formula	system	theory	remark	result
gaseous GaCl(OH)2	name: chlorodihydroxogallium	ωB97M-V//ωB97X-D3(BJ)	not checked against measurements	ionization energy without geometry relaxation 11.91 eV; adiabatic ionisation energy 11.02 eV; EA_ad 1.07 eV; VDE (anion) 2.52 eV
gaseous MoClBr	name: bromochloromolybdenum	ωB97M-V//ωB97X-D3(BJ)	not checked against measurements	ionization energy without geometry relaxation 8.80 eV; adiabatic ionisation energy 8.61 eV; EA (vertical) 1.80 eV; EA_ad 2.47 eV; VDE (anion) 2.79 eV
gaseous GaMe(OH)	name: hydroxo(methyl)gallium	ωB97M-V//ωB97X-D3(BJ)	not checked against measurements	ionization energy without geometry relaxation 7.75 eV; adiabatic ionisation energy 6.69 eV; EA (vertical) 0.98 eV; EA_ad 1.36 eV; VDE (anion) 1.60 eV
gaseous MoOBr2	name: dibromooxomolybdenum	B2GP-PLYP-D3(BJ)//ωB97X-D3(BJ)	not checked against measurements	ionization energy without geometry relaxation 8.94 eV; adiabatic ionisation energy 8.72 eV; EA (vertical) 2.02 eV; EA_ad 2.14 eV; VDE (anion) 2.17 eV
gaseous MoCl2(OEt)	name: dichloro(ethoxo)molybdenum	CCSD(T)//ωB97X-D3(BJ)	not checked against measurements	ionization energy without geometry relaxation 8.46 eV; adiabatic ionisation energy 7.83 eV; EA (vertical) 0.97 eV; EA_ad 1.70 eV; VDE (anion) 2.63 eV
gaseous SnFI2	name: fluorodiiodotin	PBE0-D3(BJ)//ωB97X-D3(BJ)	not checked against measurements	ionization energy without geometry relaxation 8.80 eV; adiabatic ionisation energy 8.21 eV; EA_ad 3.85 eV
gaseous ZnCp	name: (cyclopentadienyl)zinc	CCSD(T)//ωB97X-D3(BJ)	not checked against measurements	ionization energy without geometry relaxation 7.88 eV; adiabatic ionisation energy 7.49 eV; EA (vertical) 1.26 eV; EA_ad 1.71 eV; VDE (anion) 2.77 eV
gaseous BH2(iPr)	name: isopropylborane	PBE0-D3(BJ)//ωB97X-D3(BJ)	-	ionization energy without geometry relaxation 10.48 eV; adiabatic ionisation energy 9.27 eV
gaseous CFClI	name: chlorofluoroiodomethyl radical	ωB97M-V//ωB97X-D3(BJ)	not checked against measurements	ionization energy without geometry relaxation 8.57 eV; EA (vertical) 0.92 eV; EA_ad 2.31 eV; VDE (anion) 3.33 eV
gaseous MoCl5(AsH3)	name: (arsine)pentachloromolybdenum	r2SCAN-D4//ωB97X-D3(BJ)	not checked against measurements	ionization energy without geometry relaxation 8.38 eV; adiabatic ionization potential (cation consists of loosely bound fragments) 8.28 eV; EA (vertical) 3.25 eV; EA_ad 3.72 eV; VDE (anion) 3.75 eV
gaseous AlMe(NEt2)	name: (diethylamido)(methyl)aluminium	ωB97M-V//ωB97X-D3(BJ)	not checked against measurements	ionization energy without geometry relaxation 6.90 eV; adiabatic ionisation energy 5.55 eV; EA (vertical) 0.73 eV; EA_ad 1.11 eV; VDE (anion) 1.34 eV
gaseous IrCl(OH)	name: chloro(hydroxo)iridium	PBE0-D3(BJ)//ωB97X-D3(BJ)	not checked against measurements; not a one-electron transition, so may not be a spectrum's first strong band	ionization energy without geometry relaxation 9.48 eV
gaseous In(O2CH)	name: (formato)indium	r2SCAN-D4//ωB97X-D3(BJ)	not checked against measurements	ionization energy without geometry relaxation 9.01 eV; adiabatic ionisation energy 8.91 eV; EA (vertical) 0.39 eV; EA_ad 0.44 eV; VDE (anion) 0.60 eV
gaseous Zn(allyl)2	name: bis(allyl)zinc	PBE0-D3(BJ)//ωB97X-D3(BJ)	not checked against measurements	ionization energy without geometry relaxation 7.72 eV; adiabatic ionisation energy 7.40 eV; adiabatic electron affinity (anion optimises to a rearranged structure) 0.14 eV; vertical electron detachment energy of the rearranged anion 0.83 eV
gaseous AlCl3(py)	name: trichloro(pyridine)aluminium	ωB97M-V//ωB97X-D3(BJ)	not checked against measurements	ionization energy without geometry relaxation 10.56 eV; adiabatic ionisation energy 9.78 eV; EA (vertical) 0.87 eV; EA_ad 1.38 eV; VDE (anion) 1.69 eV
gaseous SiCl3(OPh)	name: trichloro(phenoxy)silane	ωB97M-V//ωB97X-D3(BJ)	not checked against measurements	ionization energy without geometry relaxation 9.09 eV; adiabatic ionisation energy 8.51 eV; EA_ad 0.49 eV; VDE (anion) 2.66 eV